{"compound": "ScTaMnFeSi2", "space_group": "Pmc21", "method": "r2SCAN", "magnetization M [μB per atom]": 0.78}
{"compound": "Ba6Mg2MnHfMo2O18", "space_group": "Immm", "method": "r2SCAN+U", "bulk modulus [GPa]": 141}
{"compound": "TiRuIrAl", "space_group": "Pmma", "method": "r2SCAN", "mean atomic volume [Å^3/atom]": 13.9}
{"compound": "CaBi2O6", "space_group": "P42/mnm", "method": "HSE06", "calculated minimum direct band gap [eV]": 0.94}
{"compound": "LiNiBi", "space_group": "Pnma", "method": "r2SCAN+rVV10", "mean atomic volume [Å^3/atom]": 18.2}
{"compound": "MnVW4Se12", "space_group": "P1", "method": "r2SCAN+rVV10", "ρ_calc [g/cm³]": 7.89, "energy above the lowest-energy combination of other phases [meV atom⁻¹]": 63, "atomization energy per atom [eV/atom]": 4.74, "D(EF) [per eV per atom]": 0.15}
{"compound": "copper chromate (CuCrO4)", "space_group": "Cmcm", "system": "(010) facet", "method": "r2SCAN+U+rVV10", "surface energy γ [J m-2]": 0.45}
{"compound": "BaGe", "space_group": "P21/c", "system": "(10-1) surface", "method": "r2SCAN", "surface energy γ [J m-2]": 0.55}
{"compound": "B6AsP5", "space_group": "C222", "method": "r2SCAN", "formation energy per atom [eV/atom]": -0.41}
{"compound": "2H-molybdenum ditelluride", "method": "vdW-DF-cx", "ρ_calc [g/cm³]": 7.88, "measured": "density = 7.7 g/cm³"}
{"compound": "RbNiO2", "space_group": "I-42d", "method": "r2SCAN+U", "largest atom-resolved magnetic moment [Bohr magnetons]": 1.80, "Js [T]": 0.00, "ferromagnetic stabilization energy relative to the lowest competing magnetic order [meV per magnetic atom]": -217}
{"compound": "InTa4S8", "space_group": "R3m", "method": "r2SCAN", "remark": "the magnetic order is undecided", "magnetization M [μB per atom]": 0.08}
{"compound": "orthorhombic copper monoselenide(001) surface", "method": "r2SCAN", "work function Φ [eV]": 5.76}
{"compound": "Zr2Co2Ga3Al7(100) surface", "space_group": "Pmm2", "system": "spin-restricted", "method": "r2SCAN", "surface energy γ [J m-2]": 1.62}
{"compound": "barium telluride (BaTe)", "space_group": "R-3m", "system": "start: r²SCAN", "method": "GW (G0W0 from r2SCAN)", "calculated band-gap energy [eV]": 2.75}
{"compound": "Co4(HPO2Cl)(H2PO2)3Cl4·4H2O", "space_group": "P1", "method": "r2SCAN+U+rVV10", "largest atom-resolved magnetic moment [Bohr magnetons]": 2.62, "Js [T]": 0.00, "ferromagnetic stabilization energy relative to the lowest competing magnetic order [meV per magnetic atom]": -3}